Simulation summary

wurtzite AlN with B on 25% of the cation sites, with the dopants filling adjacent basal planes in turn, stress-free, Al36B12N48 cell
functional: r²SCAN+rVV10
effective coordination number (ECN) of B: 3.0
mean bond length at B sites: 1.479 Å
effective coordination number (ECN) of Al: 4.0
mean bond length at Al sites: 1.887 Å
effective coordination number (ECN) of N: 3.1
mean bond length at N sites: 1.724 Å

Ga in place of one Mo atom 2.1 Å below the Mo(110) surface
functional: rev-vdW-DF2
remark: this method missed its lab check on pure metals
formation energy of substitutional Ga at the Mo site relative to GaH3(g) − 3/2 H2(g) and Mo(s): -1.41 eV
ΔE_seg (this site minus the equivalent site at 4.4 Å depth): 0.16 eV

reaction Mo((CH3)3CN)2(N(CH3)2)(NH)* → Mo((CH3)3CN)2(N(CH3)2)N* + H* on Mo/N-terminated β-Mo2N(001)
functional: harmonic transition-state theory on r²SCAN+rVV10//rev-vdW-DF2
remark: the same calculation in rev-vdW-DF2 missed its lab check on barriers; the program warned about an electronic state
log10 of the forward rate constant in s⁻¹ at 200 °C: 1.0
log10 of the forward rate constant in s⁻¹ at 300 °C: 3.1
log10 of the forward rate constant in s⁻¹ at 400 °C: 4.6
lg(k_rev/s⁻¹) at 300 °C, site-normalised, unit coverages: 2.8

O vacancy filled by one H in amorphous In-Ga-Zn oxide, In:Ga:Zn atomic ratio 1:3:2, mean over 3 sites with 3 Ga around the site, Fermi level at the conduction band minimum, against ½O2 and ½H2
functional: HSE06 hybrid DFT
remark: a learned potential made the glass; not checked against measurements; some of its traps are shallow in r2SCAN, and may ionise in a larger cell
formation energy in charge state -1: 4.65 eV